{"formula": "Cu2ZnGeSe4 (001) [I-42m] with a MoN (10-10) [P6_3mc] overlayer", "xc": "r2SCAN+rVV10", "interface dipole [eV]": 0.35}